DFT results

formula	symmetry	system	theory	remark	result
alpha-quartz SiO2	P3221	C on Si's site next to a vacancy of O, net spin 1 μB at charge -1 and 0 μB at charge -2	HISS	it has rearranged away from the named sites; such values missed their lab check	emission FWHM at 0 K for hole capture in charge state -2 0.64 eV
monoclinic hafnium dioxide	-	Sn-on-Hf substitution adjacent to a C-on-O substitution, 3-coordinate O site, mean O–Hf bond length 2.08 Å, spin-only moments 0 μB (charge +2) and 1 μB (charge +1), charge +2 in a higher-lying local minimum	HSE06	a lower electronic state was found; one charge is never the lowest (negative U); the host also self-traps holes; such values missed their lab check	emission FWHM at 0 K for hole capture in charge state +1 0.52 eV
4H-carborundum	-	Mg-on-Si substitution adjacent to a B-on-Si substitution, kk configuration on Si sites, total magnetic moment 1 μ_B for q = -2 and 0 μ_B for q = -3, metastable configuration for q = -3	HSE06	the pair isn't bound at some charges; such values missed their lab check	spectral width of the emission at T = 0 K (e⁻ capture, initial q = -2) 0.45 eV; emission FWHM at 0 K for hole capture in charge state -3 0.42 eV
alpha-Al2O3	R-3c	Ni on Al's site, net spin 2 μB at charge -1 and 1 μB at charge -2	DD-r2SCAN	such values missed their lab check	emission FWHM at 0 K for hole capture in charge state -2 0.70 eV
beta-gallia	-	Ga-site vacancy adjacent to a Hf-on-Ga substitution, Ga sites: CN = 4 to O, d_avg = 1.84 Å, and CN = 4 to O, d_avg = 1.84 Å, M = 1 μB (q = -1), 0 μB (q = -2), metastable at q = -2	DD-r2SCAN	it has rearranged away from the named sites; one charge is never the lowest (negative U); such values missed their lab check	spectral width of the emission at T = 0 K (e⁻ capture, initial q = -1) 0.58 eV
wurtzite gallium mononitride	-	Fe at an interstitial site, total magnetization (μB): 5 for q = +3, 4 for q = +2	r2SCAN	one charge would lose its carrier to a band; such values missed their lab check	spectral width of the emission at T = 0 K (e⁻ capture, initial q = +3) 0.33 eV
elemental silicon-I	-	Cu at an interstitial site adjacent to Ge at a substitutional site, total magnetization (μB): 0 for q = +1, 1 for q = 0	HSE06	depends on the cell's size; such values missed their lab check	spectral width of the emission at T = 0 K (e⁻ capture, initial q = +1) 0.04 eV; emission FWHM at 0 K for hole capture in charge state 0 0.04 eV
HfZrO4	Pc	Si on Hf's site next to a vacancy of O, on the O site with 2 Hf + 1 Zr neighbours at a mean 2.11 Å, net spin 0 μB at charge +2 and 1 μB at charge +1	r2SCAN	one charge is never the lowest (negative U); the host also self-traps holes; such values missed their lab check	emission FWHM at 0 K for hole capture in charge state +1 0.50 eV